Simulation summary

Compound, Theory, Remark, "Surface migration energy by the hopping mechanism, easiest direction [eV]", Adatom migration barrier for hopping in the second most favorable direction [eV]
S adatom on Mo(211), DFT-PBEsol, the same calculation in r2SCAN+rVV10 missed its lab check on barriers, 0.355, 0.425